1. AlH2(Me-amd) adsorbed on Al/Ru-terminated RuAl(110), Me-amd: N,N'-dimethylacetamidinate: detailed balance with unit sticking on optB88-vdW//rev-vdW-DF2 (remark: the same calculation in rev-vdW-DF2 missed its lab check on binding energies) log10(kd/s⁻¹) for desorption at 200 °C -22.8, log10(kd/s⁻¹) for desorption at 300 °C -15.9, log10(kd/s⁻¹) for desorption at 400 °C -11.0